Computed values

Compound; Symmetry; Case; Theory; VBM depth below vacuum [eV]
In2Al3P4Sb; R3m; (11-20) surface, 8.2 Å film; sX-LDA; 5.53
SrAlSiH; P3m1; (11-20)-oriented surface, 16.8 Å slab; r2SCAN; 4.15
CsTiO6I; P312; (11-20) surface, 10.4 Å film; HISS+SOC; 9.27
Ga4NPAs2; I-42m; (100)-oriented surface, 13.3 Å slab; r2SCAN+D3(BJ); 4.75
orthorhombic YNiO3 perovskite; -; (001)-oriented surface, 5.1 Å slab; PBEsol; 5.65
CdHg2Te3; Cc; (010) surface, 13.8 Å film; HSE06; 5.37
Al5As3Sb2; R3m; (11-20)-oriented surface, 4.1 Å slab; PBEsol; 5.45
Li2PbGeS3Se; Cm; (010)-oriented surface, 13.8 Å slab; HSE06; 5.64
GeSc2Te4; I-4m2; (100)-oriented surface, 11.6 Å slab; HSEsol; 5.20
ZrS2Br2; -; sheet; HSE06; 6.83
ZrPd2O6; P-31m; (11-20)-oriented surface, 7.6 Å slab; HISS; 8.31
SrSeO3; P21/m; (100)-oriented surface, 4.2 Å slab; HSE12; 6.70